Computed values

Zn₄Mn₃Ti₃O₁₆ (space group No. 155)
functional: HSE06
max. atomic moment: 2.55 μ_B
μ0M: 0.00 T
FM stabilisation energy against the most favourable competing order: -2 meV per magnetic atom

GdAlTiO₅ (space group No. 55)
functional: r2SCAN+U
remark: the magnetic order is undecided
max. atomic moment: 6.89 μ_B
μ0M: 0.00 T
FM stabilisation energy against the most favourable competing order: -1 meV per magnetic atom

Fe₁₄Sn₉Sb (space group No. 38)
functional: r2SCAN
remark: the magnetic order is undecided
max. atomic moment: 2.97 μ_B
μ0M: 1.04 T
magnitude of the spin polarization at the Fermi level: 34 %
FM stabilisation energy against the most favourable competing order: 1 meV per magnetic atom

Ba₅Ru₈O₂₄(O₂)₂ (space group No. 12)
functional: r2SCAN
max. atomic moment: 1.38 μ_B
μ0M: 0.04 T
FM stabilisation energy against the most favourable competing order: -240 meV per magnetic atom

W₂CoIr₃ (space group No. 11)
functional: r2SCAN
max. atomic moment: 1.56 μ_B
μ0M: 0.00 T
magnitude of the spin polarization at the Fermi level: 0.00 %
FM stabilisation energy against the most favourable competing order: -69 meV per magnetic atom

Li₂CoN (space group No. 123)
functional: r2SCAN
max. atomic moment: 1.43 μ_B
μ0M: 0.00 T
FM stabilisation energy against the most favourable competing order: -398 meV per magnetic atom

Ca₂NiV₂O₉ (space group No. 2)
functional: r2SCAN+U
remark: the magnetic order is undecided
max. atomic moment: 1.09 μ_B
μ0M: 0.07 T
FM stabilisation energy against the most favourable competing order: 0.0 meV per magnetic atom

MnFe₂Co₃ (space group No. 164)
functional: r2SCAN
max. atomic moment: 3.26 μ_B
μ0M: 2.36 T
magnitude of the spin polarization at the Fermi level: 78 %
FM stabilisation energy against the most favourable competing order: 210 meV per magnetic atom

Ni₅Ir₁₀Au₃ (space group No. 123)
functional: r2SCAN
remark: the magnetic order is undecided
max. atomic moment: 0.66 μ_B
μ0M: 0.00 T
magnitude of the spin polarization at the Fermi level: 0.00 %
FM stabilisation energy against the most favourable competing order: -2 meV per magnetic atom

Pb7GdTh7CmCl48 (space group P3)
functional: r2SCAN+rVV10
remark: the magnetic order is undecided
max. atomic moment: 6.95 μ_B
μ0M: 0.08 T
FM stabilisation energy against the most favourable competing order: 0.0 meV per magnetic atom

LaFeGe2O7 (space group P3121)
functional: r2SCAN+U
max. atomic moment: 3.76 μ_B
μ0M: 0.00 T
FM stabilisation energy against the most favourable competing order: -16 meV per magnetic atom

Co₂TcO₄(OH)₃ (space group No. 11)
functional: r2SCAN+U+rVV10
remark: the magnetic order is undecided
max. atomic moment: 2.61 μ_B
μ0M: 0.45 T
FM stabilisation energy against the most favourable competing order: 0.0 meV per magnetic atom